r2SCAN+rVV10 run on SiCO glass without hydrogen (carbon content 9 at.%, represented by Si42C10O64), one Kr atom (remark: not checked against measurements; the glass is a bond-switching model) finished: solution energy at the lowest site (from the free gas, negative if bound, median over 5 cells) = -0.33 eV, solution energy at the lowest site with zero-point energy (from the free gas, negative if bound, median over 5 cells) = -0.33 eV
r2SCAN on r2SCAN+rVV10 geometries run on organosilicate glass (SiCOH) with one methyl group to three Si (modelled as Si30C10O55H30), one CH4 molecule (remark: not checked against measurements; the glass is a bond-switching model) finished: solution energy at the lowest site (from the free gas, negative if bound, median over 5 cells) = -0.07 eV
r2SCAN+rVV10 run on SiO2 in non-crystalline form, one NH3 molecule (remark: not checked against measurements; a learned potential made the glass) finished: solution energy at the lowest site (from the free gas, negative if bound, median over 5 cells) = -0.74 eV, solution energy at the lowest site with zero-point energy (from the free gas, negative if bound, median over 5 cells) = -0.58 eV
rev-vdW-DF2 on r2SCAN+rVV10 geometries run on ZrO2 in non-crystalline form, one Ne atom (remark: not checked against measurements; a learned potential made the glass) finished: solution energy at the lowest site (from the free gas, negative if bound, median over 5 cells) = 0.44 eV
r2SCAN+rVV10 run on hydrogenated amorphous silicon, with 10% H (modelled as H12Si108), one CO2 molecule (remark: not checked against measurements; a learned potential made the glass; for the intact gas, which may also react with the glass) finished: solution energy at the lowest site (from the free gas, negative if bound, median over 5 cells) = -0.13 eV, solution energy at the lowest site with zero-point energy (from the free gas, negative if bound, median over 5 cells) = -0.11 eV
r2SCAN+rVV10 run on HfAl2O5 in non-crystalline form, one H2O molecule (remark: not checked against measurements; a learned potential made the glass; for the intact gas, which may also react with the glass; in some cells counted from a lower form of the glass) finished: solution energy at the lowest site (from the free gas, negative if bound, median over 5 cells) = -0.56 eV, solution energy at the lowest site with zero-point energy (from the free gas, negative if bound, median over 5 cells) = -0.48 eV
r2SCAN+rVV10 run on a-SiOCN (11 at.% H, Si40O40N18C10H14 supercell), one Cl2 molecule (remark: not checked against measurements; the glass is a bond-switching model; for the intact gas, which may also react with the glass) finished: solution energy at the lowest site (from the free gas, negative if bound, median over 5 cells) = -0.66 eV, solution energy at the lowest site with zero-point energy (from the free gas, negative if bound, median over 5 cells) = -0.64 eV
rev-vdW-DF2 on r2SCAN+rVV10 geometries run on BPSG dielectric containing three boron and two phosphorus atoms per 14 silicon atoms (represented by Si28B6P4O75), one HCl molecule (remark: not checked against measurements; the glass is a bond-switching model; for the intact gas, which may also react with the glass) finished: solution energy at the lowest site (from the free gas, negative if bound, median over 5 cells) = -0.48 eV
rev-vdW-DF2 on r2SCAN+rVV10 geometries run on Al2SiO5 in non-crystalline form, one H2 molecule (remark: not checked against measurements; a learned potential made the glass; in some cells counted from a lower form of the glass) finished: solution energy at the lowest site (from the free gas, negative if bound, median over 5 cells) = -0.02 eV
PBE0-D3(BJ) on r2SCAN+rVV10 geometries run on organosilicate glass (SiCOH) with one methyl group to each Si (modelled as Si22C22O33H66), one Xe atom (remark: not checked against measurements; the glass is a bond-switching model) finished: solution energy at the lowest site (from the free gas, negative if bound, median over 5 cells) = -0.19 eV
PBE0-D3(BJ) on r2SCAN+rVV10 geometries run on Si46N32C26H28 model of a-SiCN:H at 21 at% H, one He atom (remark: not checked against measurements; the glass is a bond-switching model) finished: solution energy at the lowest site (from the free gas, negative if bound, median over 5 cells) = -0.03 eV
r2SCAN on r2SCAN+rVV10 geometries run on hydrogenated amorphous silicon carbonitride (SiCN:H) with 39% H (modelled as Si36N22C28H54), one CO2 molecule (remark: not checked against measurements; the glass is a bond-switching model; for the intact gas, which may also react with the glass) finished: solution energy at the lowest site (from the free gas, negative if bound, median over 5 cells) = -0.18 eV
PBE0-D3(BJ) on r2SCAN+rVV10 geometries run on Nb2O5 in non-crystalline form, one Ne atom (remark: not checked against measurements; a learned potential made the glass) finished: solution energy at the lowest site (from the free gas, negative if bound, median over 5 cells) = -0.03 eV
rev-vdW-DF2 on r2SCAN+rVV10 geometries run on C96H54 model of a-C:H at 36 at% H, one HCl molecule (remark: not checked against measurements; the glass is a bond-switching model; for the intact gas, which may also react with the glass) finished: solution energy at the lowest site (from the free gas, negative if bound, median over 5 cells) = -0.46 eV
PBE0-D3(BJ) on r2SCAN+rVV10 geometries run on Al3O3N in non-crystalline form, one Ar atom (remark: not checked against measurements; a learned potential made the glass) finished: solution energy at the lowest site (from the free gas, negative if bound, median over 5 cells) = 1.93 eV
r2SCAN+rVV10 run on amorphous SiO2 with one OH group to six Si (modelled as Si36O75H6), one CO2 molecule (remark: not checked against measurements; the glass is a bond-switching model) finished: solution energy at the lowest site (from the free gas, negative if bound, median over 5 cells) = -0.53 eV, solution energy at the lowest site with zero-point energy (from the free gas, negative if bound, median over 5 cells) = -0.50 eV